PBEsol predicts that InBiS4 (space group #13) has a frequency of the lowest Γ-point optical mode (negative values denote imaginary frequencies) of -33.98 cm^-1.
r2SCAN predicts that CdZn3Se2Te2 (space group #6) ((010) plane strained biaxially by -3.6%) has a frequency of the lowest Γ-point optical mode (negative values denote imaginary frequencies) of 36.90 cm^-1.
PBEsol gives Mg3Sc3Zn2Al (space group P-62m) a frequency of the lowest Γ-point optical mode (negative values denote imaginary frequencies) of 99.05 cm^-1.
PBEsol predicts that TlHCl (space group I4/mmm) (remark: doubtful: two programs disagree under PBEsol) has a frequency of the lowest Γ-point optical mode (negative values denote imaginary frequencies) of -44.83 cm^-1 and a birefringence n_∥ − n_⊥ relative to the optic axis of -0.259.
PET-MAD-S 1.6 (machine-learned potential) gives Li2SnGeS4 (space group #121) a frequency of the lowest Γ-point optical mode (negative values denote imaginary frequencies) of -94.75 cm^-1.
PBEsol gives KSrP (space group #216) a frequency of the lowest Γ-point optical mode (negative values denote imaginary frequencies) of 132.2 cm^-1, an orientationally averaged electronic relative permittivity ε_r,∞ of 5.630, an average κ_L at 300 K of 3.916 W/m-K, a mean phonon thermal conductivity κ_ph at 300 K, excluding phonon-isotope scattering of 3.933 W/m-K, a n_avg (long-wavelength limit, mean over directions) of 2.373 and a birefringence n_∥ − n_⊥ relative to the optic axis of 0.000.
MEAM (force field) predicts that L12 Pt3Ni (space group #221) (under +2.25% shear between [110] and [001]) has a frequency of the lowest Γ-point optical mode (negative values denote imaginary frequencies) of 123.1 cm^-1.
r2SCAN gives InGa3AlN5 (space group #160) ((0001) plane strained biaxially by -1.6%) a frequency of the lowest Γ-point optical mode (negative values denote imaginary frequencies) of 67.34 cm^-1.
SevenNet-l3i5 (machine-learned potential) gives MgCu2GeSe3Te (space group Cm) (on the lattice of MgCu2SiSe3Te) a frequency of the lowest Γ-point optical mode (negative values denote imaginary frequencies) of 44.29 cm^-1.
r2SCAN gives BaPt4In (space group #216) a frequency of the lowest Γ-point optical mode (negative values denote imaginary frequencies) of 52.88 cm^-1.
PBEsol gives SnGe3 (space group #166) (uniaxial strain ε = +1% along [11-20]) a frequency of the lowest Γ-point optical mode (negative values denote imaginary frequencies) of 36.49 cm^-1.
PBEsol predicts that Ti3Ru (space group #71) ((001) plane strained biaxially by -2%) has a frequency of the lowest Γ-point optical mode (negative values denote imaginary frequencies) of 172.5 cm^-1.
HSE06 gives TiVSi (space group #129) (uniaxial strain ε = -2% along [100]) a frequency of the lowest Γ-point optical mode (negative values denote imaginary frequencies) of 168.9 cm^-1.
PBEsol gives CdZnTe2 (space group #25) ((001) plane strained biaxially by -1%) a frequency of the lowest Γ-point optical mode (negative values denote imaginary frequencies) of 27.15 cm^-1.
GFN1-xTB (tight binding) predicts that Al4PAs2Sb (space group #121) (uniaxial strain ε = +3% along [100]) has a frequency of the lowest Γ-point optical mode (negative values denote imaginary frequencies) of 46.71 cm^-1.
PBEsol gives Ti4SeS (space group #187) a frequency of the lowest Γ-point optical mode (negative values denote imaginary frequencies) of 108.0 cm^-1.